Calculated properties

According to PBE0-1/3, monoclinic ordered Ga0.375Al0.625P0.125As0.875 (Pm) (with the lattice vectors of In3Al5PAs7) has a strong-absorption edge at α = 10 × 10⁴ cm⁻¹ of 3.663 eV, a reflectance (589 nm) of 24.01 %, a n at 589 nm of 2.922, an extinction coefficient k at 589 nm of 0.000, a n at 193 nm of 2.585 and an extinction coefficient k at 193 nm of 3.333. According to r2SCAN+D3(BJ), Sc2S3 (R-3m) has a strong-absorption edge at α = 10 × 10⁴ cm⁻¹ of 2.703 eV, a reflectance (589 nm) of 25.29 %, a n at 589 nm of 3.023, an extinction coefficient k at 589 nm of 0.000, a n at 193 nm of 1.603 and an extinction coefficient k at 193 nm of 1.420.